Computed values

Within r2SCAN, Ca6TaSO7 (F-43m) is found to have an E_f of -2.92 eV/atom.
GeAs2Te4 (R-3m) (-1% uniaxial strain along [11-20]) was studied in rev-vdW-DF2, where its a-axis lattice constant equals 4.120 Å, its lattice parameter c equals 39.80 Å, its crystallographic density Dx equals 6.276 g cm⁻³, its average nearest-neighbor distance equals 2.895 Å, its shortest center-to-vertex distance in the As coordination polyhedron equals 2.849 Å and its longest As bond length in the first coordination shell equals 3.015 Å. In experiments on unstrained GeAs2Te4 (trigonal, R-3m), a = 4.083, c = 40.38 Å and the density is 6.26 g/cm³ (X-ray density).
Al8PAs5Sb2 (No. 160) ((11-20) biaxial strain, ε = -0.5%) was studied in HSE06, where its calculated Eg (direct) equals 1.472 eV, its strain energy per atom equals 0.485 meV atom⁻¹ and its mean in-plane stress σ∥ (positive = tensile) equals -0.774 GPa.
Within MACE-MPA-0 (machine-learned potential), Y4InGaN2 (No. 187) is found to have a volume of 20.4 Å³/atom.
α-CF4 (No. 15) was studied in CAM-B3LYP, where its calculated band-gap energy equals 14.94 eV.
Within HSE06+D3, Sb4SSe3Te2 (R3m) (-1% biaxial strain in the (0001) plane) is found to have a calculated Eg (direct) of 0.725 eV, a hole conductivity effective mass (directional harmonic mean) of 2.475 mₑ, a strain energy per atom of 1.741 meV atom⁻¹ and a mean in-plane stress σ∥ (positive = tensile) of -0.981 GPa.
Within LDA, ZrSi5Ge6 (No. 156) (remark: doubtful: it includes the strain energy of another functional's geometry) is found to have an E_f of 0.14 eV/atom.
chalcopyrite ZnSnN2 was studied in HSE06, where its calculated band-gap energy equals 1.17 eV.